Within HSE06, As4Ba3Ca3P2 (R32) is found to have a mean atomic volume of 30.7 A^3/atom. Within PBEsol, BiCeOS2 (P4/nmm) (remark: doubtful) is found to have a near-Fermi-level density of states (DOS, window half-width ≈ 0.2 eV) of 1.845 states/eV per atom.